thermal ALD of CuAl2 on Al/Cu-terminated θ-CuAl2(101) from Cu(P(CH3)3)(acac), then Al(N(CH3)2)3, then H2, doses: 10 Pa for 2 s then 100 Pa for 10 s then 100 Pa for 10 s, with 5 s purges, acac: acetylacetonate by a mean-field microkinetic model on r2SCAN+rVV10//rev-vdW-DF2 (worse than guessing on published processes) (remark: this model missed its lab check; growth from the precursor alone may be false; the precursor already loosens a ligand as it lands; the model has no sink for the precursor's carbon, so any that stays limits growth; saturation is unsure, as dense layers rebuild the surface; no growth of CuAl2, with solid C favoured; that may be false, as this functional puts deposition too far uphill; not yet steady) -> net Al deposition per ALD cycle at 200 °C -0.030 atoms/nm², net Cu deposition per ALD cycle at 200 °C 0.12 atoms/nm²
H2* → 2 H* on the (112) facet of tetragonal WSi2, Si-terminated and precovered with 12.1 O per nm², supercell area of 1.24 nm² by rev-vdW-DF2 (remark: this method missed its lab check on clean surfaces' barriers; the barrier may be too high, as the path starts above the reactants' lowest state; the surface itself rearranges; the layer rearranges into a higher form than its reference, and a lower one may exist; may include a further rebuilding of the surface) -> TS energy vs. gas-phase reactant 0.83 eV, difference in gas-referenced transition-state energy between the covered and clean surfaces (covered − clean) 0.24 eV
reaction Ti(N(CH3)2)2Cl2* → Ti(CH3NCH2)(N(CH3)2)Cl2* + H* on Si-terminated C54-TiSi2(111) precovered with 8.8 Cl per nm², supercell area of 1.36 nm² by optB88-vdW//rev-vdW-DF2 (remark: the same calculation in rev-vdW-DF2 missed its lab check on clean surfaces' barriers; the surface itself rearranges; the layer rearranges into a lower form than its reference; the barrier may be too high, as the path starts above the reactants' lowest state; counts from the reactant's rearranged layer; the top may be too high, as its layer is in a higher form than the reactant's; the search may have missed a lower arrangement of the layer; may include a further rebuilding of the surface) -> forward barrier E_a,fwd, referenced to the adsorbed reactant 1.50 eV
amorphous In-Ga-Zn-O (In:Ga:Zn = 1:3:2), Ga atom (bonded to 5 O; 3.06 Å from the defect) at interstitial H (charge -1; as H on metal; nearest metals Ga at 1.6 Å, Zn at 1.8 Å, Ga at 3.1 Å, In at 3.2 Å and Ga at 3.3 Å) by LAK on r2SCAN geometries (remark: such values missed their lab check; a learned potential made the glass; usually not the lowest form at this charge) -> ⁷¹Ga QCC (C_Q) -30.1 MHz
theta-aluminium oxide (C2/m, #12), Mg–Ga complex (MgAl–GaAl), charge +1, spin 1, on the Al site with 4 O at a mean 1.77 Å and the Al site with 6 O at a mean 1.93 Å, about C1 symmetry, nucleus: Al with 4 O at 1.73 to 1.83 Å, 1.83 Å from the atom with the most spin by DD-PBE0 on HSE06 geometries -> ²⁷Al nuclear quadrupole coupling constant (NQCC) 10.5 MHz, net unpaired spin inside the atomic Voronoi polyhedron -0.003 electrons
β-gallia, H–vacancy complex (H_i–V_Ga), Ga site with O coordination number 4 and average bond distance 1.84 Å, supercell moment 2 μB for charge 0, 1 μB for charge -1, metastable atomic arrangement for charge 0 by HSE06 hybrid DFT (remark: one charge is never the lowest (negative U); the spin is unsure; such values missed their lab check) -> full width at half maximum of the emission band at 0 K for electron capture at charge 0 0.65 eV
Si2H6 adsorbed on Si-terminated HfSi(210) (axes b < c < a) by detailed balance with unit sticking on rev-vdW-DF2 (remark: this method missed its lab check on binding energies; an adsorbate has partly split) -> log10 of the thermal desorption rate constant k_des in s⁻¹ at 200 °C -3.6, log10 of the thermal desorption rate constant k_des in s⁻¹ at 300 °C 0.1, log10 of the thermal desorption rate constant k_des in s⁻¹ at 400 °C 2.7
Si2Cl6* dissociation to 2 SiCl3* on the Si-terminated (112) surface of tetragonal MoSi2 with 9.7 O adatoms per nm², supercell area of 1.24 nm² by harmonic transition-state theory on rev-vdW-DF2 (remark: this method missed its lab check on clean surfaces' barriers; the surface itself rearranges; the layer rearranges into a lower form than its reference; counts from the reactant's rearranged layer; the top may be too high, as its layer is in a higher form than the reactant's; the search may have missed a lower arrangement of the layer; may include a further rebuilding of the surface; a lower path may have been missed; only an estimate, as no saddle converged; may be too fast, as any rise to the separated fragments isn't counted) -> log10 of the rate constant of the forward reaction in s⁻¹ at 200 °C -9.5, log10 of the rate constant of the forward reaction in s⁻¹ at 300 °C -5.8, log10 of the rate constant of the forward reaction in s⁻¹ at 400 °C -3.1